Simulation summary

Crystal, Symmetry, System, Theory, Remark, Formation energy [eV]
FFeO3Sr2, I4mm, "neutral vacant O site (next to 1 Fe), 28-atom cell, μi = μi(pure element)", r2SCAN+rVV10, doubtful: it includes the strain energy of another functional's geometry, 5.43
AuNi4Sc, F-43m, "neutral vacant Au site, 24-atom cell, μi = μi(pure element)", SevenNet-0 (machine-learned potential), -, 1.70